First-principles data

We ran DFT-r2SCAN on one He atom captured by the Si monovacancy in palladium silicide (P$\bar{6}$2m) (energetically preferred Si site, 9 Pd in the coordination shell of He) and found that its nearest He–Pd separation is 2.46 Å and its He offset from the closest perfect-lattice Si position (a vacancy) is 0.00 Å.